Within HSE06, an Al–C defect pair (Al$_{Si}$–C$_{N}$) in β-Si$_{3}$N$_{4}$ (space group P6$_{3}$/m, No. 176) (charge +1, spin 1/2, on the N site with 3 Si at a mean 1.73 Å, about C1 symmetry, nucleus: Si with 3 N at 1.71 to 1.73 Å and 1 C at 1.93 Å, 1.93 Å from the atom with the most spin, the lower in isotropic coupling's size of 2 such) (remark: the isotropic part lacks core polarization) is found to have a principal ²⁹Si hyperfine value (smallest in size) of 2.56 MHz, a principal ²⁹Si hyperfine value (middle in size) of 9.27 MHz and a principal ²⁹Si hyperfine value (largest in size) of 10.3 MHz.